Within PBE, simple cubic elemental bismuth is found to have a bulk modulus B of 47 GPa. Experimentally, Bi (R-3m) has a bulk modulus of 31.5 GPa (298 K, isothermal).